DFT results

## U2Rh2In (P4/mbm)
r2SCAN results
density of states within about 0.2 eV of the Fermi level: 1.172 states/eV per atom
spin polarisation near the Fermi level: 51.50 %
largest spin moment on one atom: 2.009 μB

## NiCu4, (110) film, thickness ≈ 8 Å, indexed as {210} in the underlying cubic cell
r2SCAN results
density of states within about 0.2 eV of the Fermi level: 0.469 states/eV per atom

## L12 Pt3Ag (Pm-3m)
optB88-vdW results
density of states within about 0.2 eV of the Fermi level: 0.914 states/eV per atom

## BaAu2GaSi(100) slab (P4/nmm), 6.8 Å thick
r2SCAN results
density of states within about 0.2 eV of the Fermi level: 0.596 states/eV per atom

## VMo2(010) slab (Cmcm), 6.5 Å thick
r²SCAN+D3(BJ) results
remark: doubtful: the k-mesh, or the interpolation on it, may be too coarse
density of states within about 0.2 eV of the Fermi level: 1.053 states/eV per atom

## ZnAl (P4/mmm), (110) surface, 7.9 Å film
PBEsol results
remark: doubtful
density of states within about 0.2 eV of the Fermi level: 0.325 states/eV per atom

## ScAlGe(001) slab (I4/mmm), 13.7 Å thick
HSE06 results
density of states within about 0.2 eV of the Fermi level: 0.325 states/eV per atom

## BaPt2In (P63/mmc)
r2SCAN results
remark: doubtful
density of states within about 0.2 eV of the Fermi level: 0.373 states/eV per atom

## CoPdNi2(110) slab (P4/mmm), 5.4 Å thick
HSE06 results
remark: doubtful: the run may have ended in a false, metastable or unconverged electronic or spin state
density of states within about 0.2 eV of the Fermi level: 0.248 states/eV per atom
spin polarisation near the Fermi level: -0.32 %
largest spin moment on one atom: 2.339 μB

## La3Zn2Al, (110) film, approx. thickness 13 Å, Cd instead of the outermost Al
PBEsol results
density of states within about 0.2 eV of the Fermi level: 0.793 states/eV per atom

## Y3CoTe (P21/m)
HSE03 results
density of states within about 0.2 eV of the Fermi level: 0.585 states/eV per atom

## ScGe3(001) slab (Cmcm), 5.7 Å thick
HSE06 results
remark: doubtful
density of states within about 0.2 eV of the Fermi level: 0.458 states/eV per atom